DFT results

monoclinic PtSnS2 (Pc, monoclinic) was studied in r²SCAN+rVV10, where its formation energy equals -0.55 eV/atom.
Within r2SCAN, monoclinic BaCu3PSe5 (P21/m, monoclinic) is found to have a formation energy of -0.57 eV/atom.
KAgI2 (P-421m) was studied in r²SCAN+rVV10, where its cell volume per atom equals 39.1 Å^3/atom.
Ge3As6S (C2/m) was studied in PET-MAD, harmonic, on a structure that the potential relaxed and DFT didn't, where its wavenumber of the lowest-lying q = 0 optical phonon computed with an ML potential (negative for an unstable mode) equals 14 cm^-1, its MLIP highest zone-center phonon frequency without the non-analytical correction equals 360 cm^-1, its lowest cell-doubling zone-boundary phonon frequency (MLIP, imaginary modes shown as negative) equals 10 cm^-1, its imaginary soft-mode frequency from an ML potential (most negative value, 0 if none) equals 0 cm^-1, its highest phonon wavenumber calculated with a machine-learning force field equals 360 cm^-1 and its MLIP-predicted mean phonon wavenumber equals 171 cm^-1.
Within r2SCAN, tetragonal SrLaMo (I4/mmm, tetragonal) is found to have a calculated bandgap of 0.00 eV.
Within r2SCAN, trigonal NaCaNb3W3O18 (P-3m1, trigonal) is found to have an incompressibility of 76 GPa.
Within r²SCAN+rVV10, monoclinic Y2SbO5 (C2, monoclinic) is found to have a magnetic moment of 0.00 μB/atom.
Experimentally, Pb3(PO4)2 (C2/c) has a density of 7.45 g/cm³. Within r²SCANh, Pb3(PO4)2 (C2/c) is found to have a calculated lowest direct bandgap of 4.56 eV, a mass per unit volume of 6.80 g/cc and an energy relative to competing phases of -19 meV atom⁻¹.